Computed values

According to r²SCAN, Ag on Si's site in 3C-SiC in F-43m (net spin 2 μB at charge -1 and 1 μB at charge -2) (remark: the spin is unsure; one charge would lose its carrier to a band) has a mass-weighted structural difference ΔQ = (Σ mi ΔR_i²)^½ between charge states -1 and -2 of 0.64 amu^½ Å and a maximum ionic displacement between the -1 and -2 charge states of 0.04 Å.

According to HSE06, C_{O}–Si_{Hf} in baddeleyite-type hafnia (O site with Hf coordination number 3 and average bond distance 2.08 Å, supercell moment 1 μB for charge +3, 0 μB for charge +2) (remark: it has rearranged away from the named sites) has a mass-weighted structural difference ΔQ = (Σ mi ΔR_i²)^½ between charge states +3 and +2 of 2.70 amu^½ Å and a maximum ionic displacement between the +3 and +2 charge states of 0.25 Å.

At the DD-r²SCAN level, Re on Al's site in α-Al2O3 in R-3c (net spin 1 μB at charge -3 and 0 μB at charge -4) (remark: one charge is never the lowest (negative U); an unsure charge correction) shows a mass-weighted structural difference ΔQ = (Σ mi ΔR_i²)^½ between charge states -3 and -4 of 5.44 amu^½ Å and a maximum ionic displacement between the -3 and -4 charge states of 0.60 Å.

According to HSE06, the point defect Pd_{Al} in wurtzite aluminum nitride in P63mc (overall spin moment 1 μB when the defect charge is +2, 2 μB when it is +1) has a mass-weighted structural difference ΔQ = (Σ mi ΔR_i²)^½ between charge states +2 and +1 of 1.07 amu^½ Å and a maximum ionic displacement between the +2 and +1 charge states of 0.12 Å.

According to HSE06, Au on Si's site next to interstitial Cr in diamond cubic Si in Fd-3m (net spin 2 μB at charge +1 and 3 μB at charge 0) (remark: may be a broken-symmetry spin state) has a mass-weighted structural difference ΔQ = (Σ mi ΔR_i²)^½ between charge states +1 and 0 of 0.92 amu^½ Å and a maximum ionic displacement between the +1 and 0 charge states of 0.05 Å.